When InGa2AlSb4 (space group P-42m) (+2% isotropic strain within the (001) plane) is calculated with DFT-r2SCAN, the min. optical phonon freq. at Γ (imag. as negative) is 50.25 cm⁻¹.
We ran DFT-r2SCAN on SbRh3 (space group Pm-3m) (-1.2% biaxial strain in the (001) plane) and found that its V/N is 14.9 A^3/atom.